{"formula": "YMgPd₂", "sg": "Fm-3m", "xc": "r²SCAN", "absorption cross section per unit volume of a small sphere in water from 400 to 700 nm [μm²/μm³]": 39, "absorption cross section per unit volume of a small sphere in water from 700 to 1350 nm [μm²/μm³]": 2.3}
{"formula": "RhPtZnAl", "sg": "P4mm", "xc": "r²SCAN", "absorption cross section per unit volume of a small sphere in water from 400 to 700 nm [μm²/μm³]": 21, "absorption cross section per unit volume of a small sphere in water from 700 to 1350 nm [μm²/μm³]": 6.3}
{"formula": "Rb₂SrPuO₄", "sg": "P2/m", "xc": "HSE", "theoretical minimum direct energy gap [eV]": 3.45}
{"formula": "Y4GaSeS2", "sg": "P2/m", "xc": "r²SCAN", "principal component of the electric field gradient at the gallium site [×10²¹ V/m²]": 6.87, "asymmetry parameter of the electric field gradient at Ga": 0.05, "abs(CQ) for Ga [MHz]": 28.4, "highest-frequency Ga NQR line [MHz]": 14.2, "principal component of the electric field gradient at the selenium site [×10²¹ V/m²]": 3.89, "asymmetry parameter of the electric field gradient at Se": 0.50}
{"formula": "CdThV2O8", "sg": "I-4m2", "xc": "r²SCAN", "effective mass of electrons [mₑ]": 1.60}
{"formula": "MoCr₃N", "sg": "Pm-3m", "xc": "r²SCAN", "abs(CQ) for Cr [MHz]": 12.4, "highest-frequency Cr NQR line [MHz]": 6.19, "principal component of the electric field gradient at the nitrogen site [×10²¹ V/m²]": 0.04, "asymmetry parameter of the electric field gradient at N": 0.00, "abs(CQ) for N [MHz]": 0.022, "highest-frequency N NQR line [MHz]": 0.016}
{"formula": "HoPt₂In", "sg": "P6₃/mmc", "xc": "r²SCAN", "occupation n_5p per In atom": 2.1, "centroid of the occupied In 5p PDOS (EF = 0) [eV]": -3.57}
{"formula": "Ag₂Au₅Sb", "sg": "Cmmm", "xc": "r²SCAN", "DOS at EF with SOC [per eV per atom]": 0.30}
{"formula": "Zr₂Co₃CuAl₂", "sg": "P3m1", "xc": "r²SCAN", "logarithmic derivative of the magnetic moment with respect to volume": 2.05, "bulk modulus (K) [GPa]": 134}
{"formula": "La₈SiSb₅", "sg": "I-4", "xc": "r²SCAN+rVV10", "remark": "metallic, and in good metals electrons carry most of the heat", "B/G": 1.99, "longitudinal elastic wave velocity (vl) [km s⁻¹]": 3.87, "vt [km s⁻¹]": 2.13, "average speed of sound [km s⁻¹]": 2.37, "Debye temperature [K]": 223, "glass limit of κ_lat [W/(m K)]": 0.45}
{"formula": "HfZr₆Ti₂", "sg": "P6/mmm", "xc": "r²SCAN", "interband ε2 at 3 eV": 18, "interband ε2 at 5 eV": 7.2}
{"formula": "Na2Co(SO4)2·4H2O", "sg": "P21/c", "xc": "r²SCAN+U", "volume [Å^3/atom]": 9.8}
{"formula": "YCrNpO₆", "sg": "P-31c", "xc": "r²SCAN+U", "VBM offset between the two spin channels [eV]": 0.96, "energy separation between the spin-up and spin-down conduction band minima [eV]": 0.24}
{"formula": "SrYbZn₂O₂S₂", "sg": "P3m1", "xc": "r²SCAN", "wavelength of the reflectance dip [nm]": 520, "reflectance R(λ_dip) [%]": 11}
{"formula": "LaPdGa6", "sg": "P4/mmm", "xc": "r²SCAN", "density of states at the Fermi energy [per eV per atom]": 0.30}
{"formula": "V₆PtAu", "sg": "Pm-3", "xc": "r²SCAN", "interband ε2 at 3 eV": 17, "interband ε2 at 5 eV": 8.2}
{"formula": "ZnAl₂Br₈", "sg": "C2/m", "xc": "r²SCAN+rVV10", "effective mass of electrons [mₑ]": 0.85}
{"formula": "Ba₇Bi₄O", "sg": "C2/m", "xc": "r²SCAN+rVV10 shifted to the HSE06 gap", "refractive index in the long-wavelength limit": 2.87, "optical dielectric constant": 8.24, "index of refraction at 589 nm": 3.43, "birefringence in the long-wavelength limit": 0.070, "Δn(589 nm)": 0.680, "photon energy hν at the 1 per micron onset of direct absorption [eV]": 1.46}
{"formula": "Zr₁₀In₃Sb₃", "sg": "P-62m", "xc": "r²SCAN", "bare intraband plasma frequency ħω_p [eV]": 2.29, "smallest principal value of unscreened ħω_p [eV]": 1.90, "lowest plasmon excitation energy [eV]": 16.08, "fraction of incident sunlight absorbed by an opaque specimen [%]": 47, "visible light transmittance of a 10 nm film [%]": 23, "width of the hyperbolic region [eV]": 0.00}
{"formula": "MgPd₁₄As", "sg": "Amm2", "xc": "r²SCAN", "principal component of the electric field gradient at the magnesium site [×10²¹ V/m²]": -1.03, "asymmetry parameter of the electric field gradient at Mg": 0.96, "abs(CQ) for Mg [MHz]": 4.94, "highest-frequency Mg NQR line [MHz]": 1.31, "principal component of the electric field gradient at the arsenic site [×10²¹ V/m²]": 5.24, "asymmetry parameter of the electric field gradient at As": 0.45}
{"formula": "Tl₃PaPu₃Se₈", "sg": "R-3m", "xc": "r²SCAN+rVV10", "average Bader volume of Tl [Å³]": 32.2, "average Bader volume of Pa [Å³]": 21.2, "average Bader volume of Pu [Å³]": 21.8, "average Bader volume of Se [Å³]": 35.2}
{"formula": "C₉H₁₉Cl₂N₃O₅Pt", "sg": "P-1", "xc": "r²SCAN+rVV10", "Pt–Cl nearest-neighbor distance [angstrom]": 2.32}
{"formula": "Li₃Sc₃USe₈", "sg": "R-3m", "xc": "r²SCAN shifted to the HSE06 gap", "refractive index in the long-wavelength limit": 2.57, "optical dielectric constant": 6.62, "index of refraction at 589 nm": 2.28, "birefringence in the long-wavelength limit": 0.308, "Δn(589 nm)": 1.211, "photon energy hν at the 1 per micron onset of direct absorption [eV]": 1.84}
{"formula": "RaAc₂MnS₅", "sg": "I4/mcm", "xc": "r²SCAN+rVV10", "Mn–S nearest-neighbor distance [angstrom]": 2.35, "Ac–S nearest-neighbor distance [angstrom]": 2.91, "Ra–S nearest-neighbor distance [angstrom]": 3.49}
{"formula": "SrCo₂GeP", "sg": "I4mm", "xc": "r²SCAN", "theoretical band-gap energy [eV]": 0.00}
{"formula": "SrCaZnGa", "sg": "Amm2", "xc": "r²SCAN", "remark": "metallic, and in good metals electrons carry most of the heat", "B/G": 1.87, "longitudinal elastic wave velocity (vl) [km s⁻¹]": 3.73, "vt [km s⁻¹]": 2.08, "average speed of sound [km s⁻¹]": 2.32, "Debye temperature [K]": 226, "glass limit of κ_lat [W/(m K)]": 0.47}
{"formula": "Pr3Co3Ga", "sg": "Cmcm", "xc": "r²SCAN", "rigidity modulus [GPa]": 17.8, "E [GPa]": 48.9, "transverse contraction ratio": 0.38, "density ρ [g/cm^3]": 7.44, "bulk modulus (K) [GPa]": 66.9, "elastic anisotropy index Aᵁ": 0.61}
{"formula": "Ba3Ir4Zn4", "sg": "I-43m", "xc": "r²SCAN", "DOS at EF with SOC [per eV per atom]": 0.07}
{"formula": "MnCr₂Se₆", "sg": "C2/m", "xc": "r²SCAN+rVV10", "average Bader volume of Mn [Å³]": 10.2, "average Bader volume of Cr [Å³]": 10.2, "average Bader volume of Se [Å³]": 25.6}
{"formula": "Tl₂GeTe₃O₁₂", "sg": "R-3m", "xc": "r²SCAN", "theoretical minimum direct energy gap [eV]": 2.05, "theoretical E_gap with SO coupling [eV]": 1.82}
{"formula": "La2(C4O4)(SO4)2·4H2O", "sg": "P21/c", "xc": "r²SCAN+rVV10 shifted to the HSE06 gap", "photon energy hν at the 1 per micron onset of direct absorption [eV]": 4.55, "theoretical offset of the absorption onset above the band gap [eV]": 0.09, "photon energy hν at the 10 per micron onset of direct absorption [eV]": 4.97, "α at 589 nm (direct transitions only) [per μm]": 0.00, "theoretical maximum power conversion efficiency of a 0.5 μm thick solar cell from direct absorption [%]": 0.0}
{"formula": "Ra₄CaSe₅", "sg": "R-3m", "xc": "r²SCAN+rVV10", "occupation n_4p per Se atom": 5.5, "selenium 4p band centre (filled states only, valence band top at zero) [eV]": -0.90}